- BaSrZrRuO6 in Cm, #8: r²SCAN (remark: doubtful: it includes the strain energy of another functional's geometry) E_mix (ref. Ba2ZrRuO6 and Sr2ZrRuO6, both C2/m) 6.667 meV/atom